LaAgCd (space group P-6m2) by r2SCAN → cell volume per atom 26 Å^3/atom
ScTaO3F2 (space group Pba2) by r2SCAN → net magnetization 0.0 Bohr magnetons per atom
ScNb2C2 (space group R-3m) by r2SCAN → E_form -0.7 eV atom⁻¹
PdAg2 (space group I4/mmm) by phonons alone in PBEsol, at 300 K → electron λ_mfp(300 K) 48.8 nm
Mg2CdAs2 (space group P3m1) by r2SCAN → net magnetization 0.0 Bohr magnetons per atom
TlAsTe2 (space group Cc) by r2SCAN → clamped-ion dielectric permittivity ε(∞) 12.56, frequency of the lowest Γ-point optical mode 23 cm⁻¹, frequency of the highest optical mode at the Γ point (LO–TO splitting included) 217 cm⁻¹
L12 FePt3 (space group Pm-3m) by r2SCAN → transport spin polarization (negative if minority spins dominate) 0.0 %, smallest principal plasma frequency 4.21 eV, largest principal value of the plasma frequency tensor 4.21 eV, bulk resistivity times mean free path, ρ0λ 11.0 10⁻¹⁶ Ω m², resistivity–mean free path product along the most favorable axis 11.0 10⁻¹⁶ Ω m², resistivity–mean free path product along the least favorable axis 11.0 10⁻¹⁶ Ω m²
Cs2SnBiAs (space group C2/m), temperature: 300 by r2SCAN → κL along the highest-κ direction at 300 K (r2SCAN, BTE) 0.46 W/m·K, mean κ_lat at 300 K with no phonon–isotope scattering (r2SCAN phonon BTE) 0.31 W/m·K, fractional four-phonon contribution to the inverse lifetime of heat-carrying phonons at 300 K from Boltzmann transport theory at the r2SCAN level 21 %, cutoff MFP giving half of the total lattice thermal conductivity at 300 K by the BTE with the r2SCAN meta-GGA 6.1 nm
MgAl2Te2Se2 (space group R-3m) by r2SCAN+rVV10 → maximum eigenvalue of the hole effective-mass tensor 22.93 m₀, VB1–VB2 splitting at the VBM 0.00 eV, minimum energy separation to the next conduction band for states near the CBM 0.19 eV, minimum energy spacing between the highest and second-highest valence bands near the band edge 0.00 eV, n-type Nv*K* 8.7
LiMg4Sb3 (space group R-3m) by r2SCAN → net magnetization 0.0 Bohr magnetons per atom
Lu2ZrO2I4 (space group P3m1) by optB86b-vdW → net magnetization 0.0 Bohr magnetons per atom
NiRhBi6 (space group Pmc21) by r2SCAN+rVV10 → net magnetization 0.0 Bohr magnetons per atom